bare TiN(100), intact adsorbed HCHO, coverage 0.86 per nm²; r2SCAN on r2SCAN+rVV10 geometries; Φ_(surface+adsorbate) 3.28 eV
clean W(110) surface, intact adsorbed AlMe3, adsorbed at a surface density of 0.88 × 10¹⁴ per cm²; r2SCAN on r2SCAN+rVV10 geometries (remark: at best metastable, as a reacted form is lower); Φ_(surface+adsorbate) 4.23 eV
clean Co(0001) surface, reacted SiI4 (split into Si (on Co) and 4 × I (on Co)), adsorbed at a surface density of 1.19 × 10¹⁴ per cm²; r2SCAN on r2SCAN+rVV10 geometries (remark: other products may be lower); Φ_(surface+adsorbate) 4.49 eV
adsorbate-free cubic-phase TaN(100) with structural distortion, intact adsorbed H2S, adsorbed at a surface density of 0.65 × 10¹⁴ per cm²; r2SCAN on r2SCAN+rVV10 geometries (remark: the thin slab distorts; the surface is metastable, as it has a lower form; at best metastable, as a reacted form is lower); Φ_(surface+adsorbate) 3.02 eV
clean C54-TiSi$_2$(001), reacted Mo(CO)6 (split into C6MoO5 (on Si and Ti) and O (on Si and Ti)), adsorbed at a surface density of 0.64 × 10¹⁴ per cm²; r2SCAN on r2SCAN+rVV10 geometries (remark: the thin slab distorts; the surface is metastable, as it has a lower form; other products may be lower); Φ_(surface+adsorbate) 4.52 eV